Simulation summary

Q: What does LDA give for Sn3Si2Ge (Imm2)?
A: The electron band mass is 0.15 m₀.